We ran PBE+D3 on orthorhombic MgZnSiO4 (Imma) and found that its ΔE_f is -2.42 eV/atom.